Computed values

At the HSE06 on r2SCAN geometries level, an O atom (bonded to 3 In and 1 Zn at 2.02 to 2.45 Å) in amorphous In-Zn mixed oxide with a molar In-to-Zn ratio of 1:3 (defect-free, melt-quenched sample 1) (remark: such values missed their lab check; a learned potential made the glass) shows a ¹⁷O quadrupole coupling C_Q (eQV_zz/h) of 4.32 MHz.
According to r2SCAN on r2SCAN+rVV10 geometries, a C atom (bonded to 3 H and S) of intact adsorbed MeSH on clean W(110) surface (surface coverage 0.88 nm⁻²) (remark: at best metastable, as a reacted form is lower) has a Q_Bader of C (ground state) of -0.22 e, a Bader charge on core-ionised C, counting the hole's positive charge of -1.12 e and an adsorbate's uptake of Bader electrons in response to core ionisation (overstates the charge transfer) of 0.69.
According to r2SCAN+rVV10, one Ru adatom on pristine θ-TaN(0001) with Ta termination (prior to any reaction with the substrate) (remark: this method missed its lab check; the program warned about an electronic state; the slab's magnetism may be an artefact) has a −E_ads, relative to the free atom (positive for stable adsorption) of 6.98 eV.
According to r2SCAN+rVV10, a free-standing Hf0.5Zr0.5O2 slab (parent phase: polar orthorhombic Pca21, orientation: (101), cation layers: 7) (Ps along c, interleaved Hf and Zr atomic layers, nothing adsorbed) (remark: not checked against measurements) has a mean d(M–O_2c) at the P⁻ surface of 1.99 Å, an average Bader charge of O bonded to 2 cations at the negative polar face of -1.24 e, a mean d(M–O_3c) at the P⁻ surface of 2.14 Å and an average Bader charge of O bonded to 3 cations at the negative polar face of -1.31 e.